- Ca2CuGa7 (P-4m2, tetragonal): r2SCAN meta-GGA Im ε_inter at ħω = 3 eV 20, Im ε_inter at ħω = 5 eV 7.0
- NbFeRh2 (P4/mmm, tetragonal): r2SCAN meta-GGA CIELAB lightness L* 84, CIELAB a* (+ red, − green) -1, CIELAB b* 1, CIELAB chroma C* 2